DFT results

When ScInGa₂O₆ (scandium indium gallium oxide) [R3] is calculated with DFT-PBE, the computed lowest direct band-gap energy E_dir is 3.009 eV.

When Ba₂ZrPbO₆ (barium zirconium lead oxide) [I4/m] is calculated with AM05, the computed lowest direct band-gap energy E_dir is 2.196 eV.

When ZrSiO4 [P-421m] is calculated with PBE0@PBE, the computed lowest direct band-gap energy E_dir is 5.534 eV.

When Li3PS2Se2 [Fmm2] (-4.5% uniaxial strain along [001], other dimensions held) is calculated with DFT-PBEsol, the computed lowest direct band-gap energy E_dir is 1.616 eV.

When Cd₃S₂Se [P3m1] ((0001)-plane biaxial strain: -0.75%) is calculated with DFT (LDA), the computed lowest direct band-gap energy E_dir is 0.391 eV.

We ran DFT-HSE06 on SnSi₂GeO₈ [C2] (under uniaxial strain of +1.2% in the [010] direction) and found that its computed lowest direct band-gap energy E_dir is 5.304 eV.

When KLaSn₂O₆ (potassium lanthanum tin oxide) [Fm3̄m] is calculated with HSEsol, the computed lowest direct band-gap energy E_dir is 2.658 eV.

When barium titanate [Pm3̄m] (at the lattice parameters of PbTiO₃) is calculated with DFT-HSE06, the computed lowest direct band-gap energy E_dir is 3.248 eV. When unstrained BaTiO3 (Pm-3m) is measured, the band gap is 3.41 eV (thermal gap from high-temperature equilibrium conductivity (above 600 C), conductivity minimum vs PO2).